We ran r2SCAN on bulk AlP (F-43m) in which 1.56% of the phosphorus sites are occupied by sulfur (impurity density 3.8×10²⁰ cm⁻³) (periodically repeated neutral impurity with -43m point symmetry, at the pure host's r2SCAN lattice constants) (remark: not checked against measurements) and found that its avg. NN bond length at the S atom is 2.445 angstrom, its S off-center displacement is 0.00 angstrom and its average first-nearest-neighbor (1NN) distance at the host site prior to substitution is 2.372 angstrom.